r²SCAN + SOC gives monoclinic YP7 in P2_1/c a valence-band spin-splitting energy of 0.00 meV, a valence-band spin-splitting strength αv of 0.00 eV Å, a conduction-electron spin splitting of 0.00 meV and a spin-splitting parameter α of the conduction band of 0.00 eV Å.

r²SCAN + SOC gives orthorhombic Hg3K2Ge2S8 in Aea2 a valence-band spin-splitting energy of 0.00 meV, a valence-band spin-splitting strength αv of 0.15 eV Å and a conduction-electron spin splitting of 0.00 meV.

r²SCAN + SOC predicts that Zn2Te2O7 in P1 has a valence-band spin-splitting energy of 2 meV and a conduction-electron spin splitting of 4 meV.

r²SCAN + SOC predicts that trigonal W2AlRbO8 in P-3m1 has a valence-band spin-splitting energy of 0.00 meV, a valence-band spin-splitting strength αv of 0.00 eV Å, a conduction-electron spin splitting of 0.00 meV and a spin-splitting parameter α of the conduction band of 0.00 eV Å.

r²SCAN + SOC predicts that rhombohedral NiFeZr2Sb2 in R3m has a valence-band spin-splitting energy of 0.00 meV, a valence-band spin-splitting strength αv of 0.09 eV Å and a conduction-electron spin splitting of 6 meV.

r²SCAN + SOC predicts that orthorhombic SnBa3As4 in Pnma has a valence-band spin-splitting energy of 0.00 meV, a valence-band spin-splitting strength αv of 0.00 eV Å, a conduction-electron spin splitting of 0.00 meV and a spin-splitting parameter α of the conduction band of 0.00 eV Å.

r²SCAN + SOC predicts that monoclinic BiKP2Se6 in P2_1 has a valence-band spin-splitting energy of 36 meV, a valence-band spin-splitting strength αv of 0.23 eV Å and a conduction-electron spin splitting of 150 meV.

r²SCAN + SOC predicts that Li2Sr6Cr2ON8 in P-1 has a valence-band spin-splitting energy of 0.00 meV, a valence-band spin-splitting strength αv of 0.00 eV Å, a conduction-electron spin splitting of 0.00 meV and a spin-splitting parameter α of the conduction band of 0.00 eV Å.

r²SCAN + SOC gives rhombohedral Ra2PI in R-3m a valence-band spin-splitting energy of 0.00 meV, a valence-band spin-splitting strength αv of 0.00 eV Å, a conduction-electron spin splitting of 0.00 meV and a spin-splitting parameter α of the conduction band of 0.00 eV Å.

r²SCAN + SOC gives trigonal AgAsSe2 in P3m1 a valence-band spin-splitting energy of 210 meV and a conduction-electron spin splitting of 200 meV.

r²SCAN + SOC predicts that rhombohedral RhY3O6 in R-3 has a valence-band spin-splitting energy of 0.00 meV, a valence-band spin-splitting strength αv of 0.00 eV Å, a conduction-electron spin splitting of 0.00 meV and a spin-splitting parameter α of the conduction band of 0.00 eV Å.

r²SCAN + SOC gives trigonal SnBi4S7 in P-3m1 a valence-band spin-splitting energy of 0.00 meV, a valence-band spin-splitting strength αv of 0.00 eV Å, a conduction-electron spin splitting of 0.00 meV and a spin-splitting parameter α of the conduction band of 0.00 eV Å.

r²SCAN + SOC gives SrTe2O5 in P21/c a valence-band spin-splitting energy of 0.00 meV, a valence-band spin-splitting strength αv of 0.00 eV Å, a conduction-electron spin splitting of 0.00 meV and a spin-splitting parameter α of the conduction band of 0.00 eV Å.

r²SCAN + SOC predicts that Na2BeO2 in P21/c has a valence-band spin-splitting energy of 0.00 meV, a valence-band spin-splitting strength αv of 0.00 eV Å, a conduction-electron spin splitting of 0.00 meV and a spin-splitting parameter α of the conduction band of 0.00 eV Å.

r²SCAN + SOC gives Na3LiCe3S8 in R-3m a valence-band spin-splitting energy of 0.00 meV, a valence-band spin-splitting strength αv of 0.00 eV Å, a conduction-electron spin splitting of 0.00 meV and a spin-splitting parameter α of the conduction band of 0.00 eV Å.

r²SCAN + SOC gives triclinic C26H42Cl4N4O in P1 a valence-band spin-splitting energy of 0.00 meV and a conduction-electron spin splitting of 0.00 meV.